First-principles data

| Crystal | Case | Functional | Remark | Energy of the segregated solute minus that of the solute on an interstitial site in bulk W [eV] |
|---|---|---|---|---|
| O solute at the Σ9(221)[1-10] STGB in bcc W | solute on the W site 0.2 Å away from the interface plane, boundary area of 0.90 nm² per solute atom | r2SCAN meta-GGA | this method missed its lab check; the solute relaxes over 1 Å off that site | -2.76 |